Computed values

CuNaH$_2$S$_2$ [Pccm] by PBE (remark: doubtful) → hole mass (harmonic mean over directions) 1.528 m_e